With transition-state theory on r2SCAN+rVV10, we obtain for the reaction [C6H6N]* + MoO2Cl2 → Cl* + [C6H6N]MoO2Cl at a full inhibitor layer of aniline (bound by aniline + NH2* → C6H6N* + NH3; 3.8 per nm²) on aminated m-HfO$_2$(001) slab carrying bridge-bonded NH$_2$ (3.8 nm⁻²) and bridge-bonded OH (3.8 nm⁻²) (supercell area 1.06 nm², p$_{gas}$ = 10 Pa) (remark: not checked against measurements; an unconfirmed saddle; the slab has a lower form; with estimated vibrations) a base-10 logarithm of the per-site net rate in s⁻¹ at 250 °C, assuming no competing reactions of -5.5, a base-10 logarithm of the per-site net rate in s⁻¹ at 400 °C, assuming no competing reactions of -4.4 and a base-10 logarithm of the per-site net rate in s⁻¹ at 550 °C, assuming no competing reactions of -3.7.